DFT results

| crystal | system | method | remark | result |
|---|---|---|---|---|
| Si2H6* → SiH3SiH2* + H* step on Si-terminated NiSi2(111) at a PF3 precoverage of 1.7 nm⁻² | lateral cell area: 1.15 nm² | harmonic transition-state theory on rev-vdW-DF2 | this method missed its lab check on clean surfaces' barriers | log10 of the forward rate constant in s⁻¹ at 200 °C 7.0; log10 of the forward rate constant in s⁻¹ at 300 °C 7.8; log10 of the forward rate constant in s⁻¹ at 400 °C 8.4; log10 of the unblocked reaction probability per gas-surface encounter at 300 °C (no blocking by the layer) -3.8 |
| dissociation of adsorbed Rh(acac)(CO)2 into Rh(CO)2* and acac* on rhodium(211) bearing a CH3 precoverage of 5.6 nm⁻² | 1.78 nm² cell, acac: acetylacetonate | harmonic transition-state theory on RPBE//rev-vdW-DF2 | may be too fast, as any rise to the separated fragments isn't counted; the reactant is unbound in this method, so this means little | log10 of the forward rate constant in s⁻¹ at 200 °C 9.5; log10 of the forward rate constant in s⁻¹ at 300 °C 10.0; log10 of the forward rate constant in s⁻¹ at 400 °C 10.4 |
| CH3O(a) → CH3(a) + O(a) on the Ir(100) facet | - | harmonic transition-state theory on RPBE//rev-vdW-DF2 | - | log10 of the forward rate constant in s⁻¹ at 200 °C -4.0; log10 of the forward rate constant in s⁻¹ at 300 °C -0.9; log10 of the forward rate constant in s⁻¹ at 400 °C 1.2; log10(k_rev/s⁻¹) at 300 °C, per site at unit coverages -2.7 |
| SiClN(C(CH3)(NCH3))(CH3)* → SiN(C(CH3)(NCH3))(CH3)* + Cl* over ScSi(010), Sc/Si termination, axes c < a < b | - | harmonic transition-state theory on rev-vdW-DF2 | this method missed its lab check on barriers; no saddle was found on the path | log10 of the forward rate constant in s⁻¹ at 200 °C 12.9; log10 of the forward rate constant in s⁻¹ at 300 °C 13.0; log10 of the forward rate constant in s⁻¹ at 400 °C 13.1; log10(k_rev/s⁻¹) at 300 °C, per site at unit coverages 3.0 |
| reaction Cu(cyclo[CCHCHCHCH])(P(CH3)3)* → Cu(P(CH3)3)* + cyclo[CCHCHCHCH]* on Cu(111) | - | harmonic transition-state theory on RPBE//rev-vdW-DF2 | an adsorbate's ring lies on the surface, and has nearly left its metal | log10 of the forward rate constant in s⁻¹ at 200 °C 6.6; log10 of the forward rate constant in s⁻¹ at 300 °C 7.9; log10 of the forward rate constant in s⁻¹ at 400 °C 8.8 |
| the reaction MoO2Br2* + SiI3* → MoO2Br* + SiBrI3* on Si-terminated hexagonal MoSi2(10-11) | - | harmonic transition-state theory on RPBE//rev-vdW-DF2 | the surface itself rearranges; an adsorbate has partly split; close to its periodic image, so may depend on the cell's size; further bonds break past the saddle | log10 k_fwd (s⁻¹ per site, unit coverages) at 200 °C 0.2; log10 k_fwd (s⁻¹ per site, unit coverages) at 300 °C 2.3; log10 k_fwd (s⁻¹ per site, unit coverages) at 400 °C 3.8 |
| reaction Ir(C2H4)2(Cp)* → Ir(C2H4)(Cp)* + C2H4* on Si-terminated IrSi(011) (axes b < a < c) | - | harmonic transition-state theory on rev-vdW-DF2 | this method missed its lab check on barriers; the saddle has no imaginary mode on a rigid slab | log10 of the forward rate constant in s⁻¹ at 200 °C 7.4; log10 of the forward rate constant in s⁻¹ at 300 °C 8.9; log10 of the forward rate constant in s⁻¹ at 400 °C 9.9; log10(k_rev/s⁻¹) at 300 °C, per site at unit coverages -1.2; log10 of the reaction probability per incident gas molecule at 300 °C 0.0 |
| the reaction RuO(EtCp)* → RuO* + (EtCp)* on Ru(10-11) | - | harmonic transition-state theory on optB88-vdW//rev-vdW-DF2 | the same calculation in rev-vdW-DF2 missed its lab check on barriers; DFT didn't follow the whole path | log10 of the forward rate constant in s⁻¹ at 200 °C -1.5; log10 of the forward rate constant in s⁻¹ at 300 °C 0.8; log10 of the forward rate constant in s⁻¹ at 400 °C 2.5; log10(k_rev/s⁻¹) at 300 °C, per site at unit coverages -0.4 |
| CH3CH2CCH* dissociation to CH3CH2CC* + H* on the CoSi2(110) surface exposing both Co and Si | - | harmonic transition-state theory on RPBE//rev-vdW-DF2 | - | log10 of the forward rate constant in s⁻¹ at 200 °C -4.0; log10 of the forward rate constant in s⁻¹ at 300 °C -1.0; log10 of the forward rate constant in s⁻¹ at 400 °C 1.2; log10(k_rev/s⁻¹) at 300 °C, per site at unit coverages 6.1; log10 of the reaction probability per incident gas molecule at 300 °C -5.3 |
| dissociation of adsorbed CHCHNH into adsorbed CHCHN and H on Ni/Si-terminated NiSi(010) (b < a < c setting) | - | harmonic transition-state theory on r2SCAN+rVV10//rev-vdW-DF2 | the same calculation in rev-vdW-DF2 missed its lab check on barriers | log10 of the forward rate constant in s⁻¹ at 200 °C 1.6; log10 of the forward rate constant in s⁻¹ at 300 °C 3.6; log10 of the forward rate constant in s⁻¹ at 400 °C 5.0; log10(k_rev/s⁻¹) at 300 °C, per site at unit coverages 4.4 |
| conversion of adsorbed CHCHCCHCH2CHC and adsorbed oxygen into adsorbed CCHCH2CHCCHC and adsorbed OH on Pt(111) | - | harmonic transition-state theory on RPBE//rev-vdW-DF2 | - | log10 k_fwd (s⁻¹ per site, unit coverages) at 200 °C -2.4; log10 k_fwd (s⁻¹ per site, unit coverages) at 300 °C 0.4; log10 k_fwd (s⁻¹ per site, unit coverages) at 400 °C 2.3; log10(k_rev/s⁻¹) at 300 °C, per site at unit coverages 1.8 |
| reaction Sc(acac)3* → Sc(CH3C(O)CHC(CH2)O)(acac)2* + H* on Al/Sc-terminated Al3Sc(111) precovered with 4.9 CH3 per nm² | 2.03 nm² cell, acac: acetylacetonate | harmonic transition-state theory on r2SCAN+rVV10//rev-vdW-DF2 | the same calculation in rev-vdW-DF2 missed its lab check on clean surfaces' barriers; may be too fast, as any rise to the separated fragments isn't counted | log10 of the forward rate constant in s⁻¹ at 200 °C 1.7; log10 of the forward rate constant in s⁻¹ at 300 °C 3.7; log10 of the forward rate constant in s⁻¹ at 400 °C 5.1 |
| reaction Mo((CH3)3CN)2Cl2* + B* → Mo((CH3)3CN)2Cl* + BCl* on Mo(110) precovered with 24.0 B per nm² | lateral cell area: 1.75 nm² | harmonic transition-state theory on optB88-vdW//rev-vdW-DF2 | the same calculation in rev-vdW-DF2 missed its lab check on clean surfaces' barriers; an adsorbed state may be short-lived; the barrier may be far too high, as the path may not begin at the reactant's lowest pose; the search may have missed a lower arrangement of the layer; may be too fast, as any rise to the separated fragments isn't counted | log10 k_fwd (s⁻¹ per site, unit coverages) at 200 °C -14.7; log10 k_fwd (s⁻¹ per site, unit coverages) at 300 °C -9.3; log10 k_fwd (s⁻¹ per site, unit coverages) at 400 °C -5.5 |
| reaction Ti(N(CH3)2)2Cl2* + H* → Ti(N(CH3)2)2Cl* + HCl* on Al-terminated Al3Ti(110) precovered with 17.1 H per nm² | lateral cell area: 1.4 nm² | harmonic transition-state theory on rev-vdW-DF2 | this method missed its lab check on clean surfaces' barriers; the layer rearranges into a higher form than its reference, and a lower one may exist; the search may have missed a lower arrangement of the layer; only an estimate, as no saddle converged; may be too fast, as any rise to the separated fragments isn't counted | log10 k_fwd (s⁻¹ per site, unit coverages) at 200 °C -10.4; log10 k_fwd (s⁻¹ per site, unit coverages) at 300 °C -6.2; log10 k_fwd (s⁻¹ per site, unit coverages) at 400 °C -3.3 |
| MoF6* + SiH3* -> MoF5* + SiH3F* on Si-terminated Mo5Si3 (110) | - | harmonic transition-state theory on rev-vdW-DF2 | this method missed its lab check on barriers; a lower path, on which other bonds change too, may exist; further bonds break past the saddle | log10 k_fwd (s⁻¹ per site, unit coverages) at 200 °C -3.2; log10 k_fwd (s⁻¹ per site, unit coverages) at 300 °C -0.3; log10 k_fwd (s⁻¹ per site, unit coverages) at 400 °C 1.7; log10(k_rev/s⁻¹) at 300 °C, per site at unit coverages -10.1 |
| the reaction Si(CH3)2(CHCH2)* → Si(CH3)2* + CH2CH* on Al/Cu-terminated η2-CuAl(001) (axes b < c < a) | - | harmonic transition-state theory on optB88-vdW//rev-vdW-DF2 | the same calculation in rev-vdW-DF2 missed its lab check on barriers | log10 of the forward rate constant in s⁻¹ at 200 °C -3.1; log10 of the forward rate constant in s⁻¹ at 300 °C 0.1; log10 of the forward rate constant in s⁻¹ at 400 °C 2.3; log10(k_rev/s⁻¹) at 300 °C, per site at unit coverages 5.6 |
| elementary reaction SiH2Cl2* → SiH2Cl* + Cl* on the Si-terminated (111) surface of C54-phase TiSi2 at a preadsorbed I coverage of 5.9 nm⁻² | lateral cell area: 1.36 nm² | harmonic transition-state theory on rev-vdW-DF2 | this method missed its lab check on clean surfaces' barriers; the surface itself rearranges; the layer rearranges into a lower form than its reference; the layer has a lower arrangement that the search missed; counts from the reactant's rearranged layer; the saddle is mainly another motion than the bond's breaking | log10 of the forward rate constant in s⁻¹ at 200 °C -1.9; log10 of the forward rate constant in s⁻¹ at 300 °C 0.3; log10 of the forward rate constant in s⁻¹ at 400 °C 1.9 |
| the reaction HfCp(NH)Cl2* → HfCp(NH)Cl* + Cl* on Hf/N-terminated HfN(100) | - | harmonic transition-state theory on rev-vdW-DF2 | this method missed its lab check on barriers | log10 of the forward rate constant in s⁻¹ at 200 °C 11.6; log10 of the forward rate constant in s⁻¹ at 300 °C 11.7; log10 of the forward rate constant in s⁻¹ at 400 °C 11.8; log10(k_rev/s⁻¹) at 300 °C, per site at unit coverages 9.1 |
| elementary step SiH2Cl2(ads) → SiH2Cl(ads) + Cl(ads) on CsCl-structured RuSi(110) terminated by both Ru and Si, at Ru precoverage of 16.5 nm⁻² | lateral cell area: 0.97 nm² | harmonic transition-state theory on r2SCAN+rVV10//rev-vdW-DF2 | the same calculation in rev-vdW-DF2 missed its lab check on clean surfaces' barriers; the program warned about an electronic state; an adsorbed state may be short-lived; it may split as it lands; the surface itself rearranges; a lower path, on which other bonds change too, may exist; the path may rise further; only an estimate, as no saddle converged | log10 of the forward rate constant in s⁻¹ at 200 °C 6.6; log10 of the forward rate constant in s⁻¹ at 300 °C 7.7; log10 of the forward rate constant in s⁻¹ at 400 °C 8.5 |
| surface Al(C2H5)3 splitting into Al(C2H5)2 and C2H5, all adsorbed, on Al/Rh-terminated RhAl(110) precovered with 3.0 PF3 per nm² | lateral cell area: 1.01 nm² | harmonic transition-state theory on r2SCAN+rVV10//rev-vdW-DF2 | the same calculation in rev-vdW-DF2 missed its lab check on clean surfaces' barriers; a bond is so stretched that an adsorbate may be little more than its pieces; the layer rearranges into a higher form than its reference, and a lower one may exist; an adsorbed state may be short-lived; it may split as it lands; may be too fast, as any rise to the separated fragments isn't counted | log10 of the forward rate constant in s⁻¹ at 200 °C 10.5; log10 of the forward rate constant in s⁻¹ at 300 °C 10.8; log10 of the forward rate constant in s⁻¹ at 400 °C 11.1 |
| formation of cyclo[C(CC)CCCHCH]* and H* from cyclo[C(CC)CCHCHCH]* on the RuAl(110) facet with Al/Ru termination | - | harmonic transition-state theory on optB88-vdW//rev-vdW-DF2 | the same calculation in rev-vdW-DF2 missed its lab check on barriers | log10 of the forward rate constant in s⁻¹ at 200 °C 4.1; log10 of the forward rate constant in s⁻¹ at 300 °C 5.8; log10 of the forward rate constant in s⁻¹ at 400 °C 6.9; log10(k_rev/s⁻¹) at 300 °C, per site at unit coverages 6.0 |
| the reaction Al(CH3CH(CH2)CH3)2* + Ni(tmeda)Cl2* → Al(CH3CH(CH2)CH3)2Cl* + Ni(tmeda)Cl* on Al-terminated Ni2Al3(10-11) | tmeda: tetramethylethylenediamine | harmonic transition-state theory on rev-vdW-DF2 | this method missed its lab check on barriers; only an estimate, as no saddle converged | log10 k_fwd (s⁻¹ per site, unit coverages) at 200 °C 0.0; log10 k_fwd (s⁻¹ per site, unit coverages) at 300 °C 1.9; log10 k_fwd (s⁻¹ per site, unit coverages) at 400 °C 3.3; log10(k_rev/s⁻¹) at 300 °C, per site at unit coverages -1.9 |
| the reaction Cu(dmap)2* → Cu(CH3N(CH3)CH2C(CH3)O)(dmap)* + H* on Al-terminated θ-CuAl2(001) precovered with 16.4 H per nm² | 1.83 nm² cell, dmap: 1-dimethylamino-2-propoxide | harmonic transition-state theory on rev-vdW-DF2 | this method missed its lab check on clean surfaces' barriers; the surface itself rearranges; a bond is so stretched that an adsorbate may be little more than its pieces; the layer rearranges into a higher form than its reference, and a lower one may exist; an adsorbed state may be short-lived; it may split as it lands; the saddle has no imaginary mode on a rigid slab; may include a further rebuilding of the surface; may be too fast, as any rise to the separated fragments isn't counted | log10 of the forward rate constant in s⁻¹ at 200 °C -6.6; log10 of the forward rate constant in s⁻¹ at 300 °C -3.2; log10 of the forward rate constant in s⁻¹ at 400 °C -0.8 |
| reaction Hf(MeCp)2* → Hf(MeCp)* + (MeCp)* on Si-terminated HfSi(210) (axes b < c < a) | - | harmonic transition-state theory on RPBE//rev-vdW-DF2 | - | log10 of the forward rate constant in s⁻¹ at 200 °C 7.6; log10 of the forward rate constant in s⁻¹ at 300 °C 8.6; log10 of the forward rate constant in s⁻¹ at 400 °C 9.3; log10(k_rev/s⁻¹) at 300 °C, per site at unit coverages 3.1 |
| surface reaction AlCl3* → AlCl2* + Cl* over Al-terminated Al3Ta(110) with a preadsorbed Cl density of 8.6 per nm² | lateral cell area: 1.4 nm² | harmonic transition-state theory on RPBE//rev-vdW-DF2 | the surface itself rearranges; the layer rearranges into a higher form than its reference, and a lower one may exist; an adsorbed state may be short-lived; the layer has a lower arrangement that the search missed; the barrier may be far too high, as the path may not begin at the reactant's lowest pose; may include a further rebuilding of the surface; no saddle, and the path may rise further; may be too fast, as any rise to the separated fragments isn't counted; the reactant is unbound in this method, so this means little | log10 of the forward rate constant in s⁻¹ at 200 °C -5.0; log10 of the forward rate constant in s⁻¹ at 300 °C -2.2; log10 of the forward rate constant in s⁻¹ at 400 °C -0.2 |
| reaction NiCp(NO)* → Ni(cyclo[CCHCHCHCH])(NO)* + H* on Ni-terminated δ-Ni2Si(100) (axes b < a < c) precovered with 22.9 Ni per nm² | lateral cell area: 1.05 nm² | harmonic transition-state theory on r2SCAN+rVV10//rev-vdW-DF2 | the same calculation in rev-vdW-DF2 missed its lab check on clean surfaces' barriers; may include the slab's own magnetism; the program warned about an electronic state; may be too fast, as any rise to the separated fragments isn't counted | log10 of the forward rate constant in s⁻¹ at 200 °C 5.0; log10 of the forward rate constant in s⁻¹ at 300 °C 6.5; log10 of the forward rate constant in s⁻¹ at 400 °C 7.5; log10 of the reaction probability per incident gas molecule at 300 °C 0.0 |
| the reaction SiCl4* → SiCl3* + Cl* on Si-terminated PtSi(011) (axes b < a < c) precovered with 5.7 Cl per nm² | 1.58 nm² cell | harmonic transition-state theory on RPBE//rev-vdW-DF2 | the surface itself rearranges; the barrier may be too high, as the path starts above the reactants' lowest state; the saddle has no imaginary mode on a rigid slab; the layer rearranges into a higher form than its reference, and a lower one may exist; may be too fast, as any rise to the separated fragments isn't counted; the reactant is unbound in this method, so this means little | log10 of the forward rate constant in s⁻¹ at 200 °C -24.9; log10 of the forward rate constant in s⁻¹ at 300 °C -18.5; log10 of the forward rate constant in s⁻¹ at 400 °C -13.9 |
| reaction Ni(tmeda)Cl2* → Ni(CH3N(CH3)CH2CHN(CH3)CH3)Cl2* + H* on Al/Ni-terminated NiAl(110) precovered with 21.9 Ni per nm² | 1.64 nm² cell, tmeda: tetramethylethylenediamine | harmonic transition-state theory on rev-vdW-DF2 | this method missed its lab check on clean surfaces' barriers; the program warned about an electronic state; an adsorbed state may be short-lived; the barrier may be too low, as DFT didn't follow the whole path; may be too fast, as any rise to the separated fragments isn't counted | log10 of the forward rate constant in s⁻¹ at 200 °C 1.7; log10 of the forward rate constant in s⁻¹ at 300 °C 3.7; log10 of the forward rate constant in s⁻¹ at 400 °C 5.1 |
| dissociation of adsorbed HI into adsorbed H and I on the Si-terminated (112) surface of tetragonal WSi2 precovered with 6.4 I per nm² | lateral cell area: 1.24 nm² | harmonic transition-state theory on rev-vdW-DF2 | this method missed its lab check on clean surfaces' barriers; the surface itself rearranges | log10 of the forward rate constant in s⁻¹ at 200 °C 6.7; log10 of the forward rate constant in s⁻¹ at 300 °C 7.7; log10 of the forward rate constant in s⁻¹ at 400 °C 8.4; log10(k_rev/s⁻¹) at 300 °C, per site at unit coverages 1.0; log10 of the unblocked reaction probability per gas-surface encounter at 300 °C (no blocking by the layer) -4.7 |